First-principles data

crystal	symmetry	case	method	remark	result	experiment
KLiTe	No. 129	+2% biaxial strain in the (001) plane	mBJ	-	calculated lowest direct band-gap energy E_dir 3.840 eV	-
MnRhNiSn	No. 216	-	DFT-PBEsol	-	unit-cell parameter a 6.105 Å; density 9.788 g/cm³; average distance from each atom to its closest neighbor 2.643 Å	-
Ru₃Cu	No. 25	-	DFT-PBEsol	-	E_form 0.2 eV atom⁻¹	-
BaMnAu₂	No. 123	-	DFT-PBEsol	-	magnetic moment 1.1 Bohr magnetons per atom	-
InGa₃P₃Sb	No. 25	-	DFT-PBE	-	mean atomic volume 24 A^3/atom	-
33R-SiC	R3m	+1.6% uniaxial strain along [0001]	DFT-HSE06	-	calculated band gap 2.8 eV	unstrained SiC (33R, R3m): band gap = 3.0 eV (4.2 K)
ordered AlP₀.₅Sb₀.₅	No. 160	-	RPBE	doubtful: it includes the strain energy of another functional's geometry	ΔE vs. P-4m2 order 13.59 meV atom⁻¹	-
In₃NP₂	No. 71	-	SevenNet-l3i5 (machine-learned potential)	-	mean atomic volume 19 A^3/atom	-